DFT results

At the r2SCAN+SOC level, a neutral Zn-on-Rh antisite defect (4-fold site) in SrRh₂Zn₂ (I4/mmm, #139) (supercell size: 30 atoms) shows an average DOS within approximately ±0.4 eV of the Fermi level of 0.464 states/eV per atom.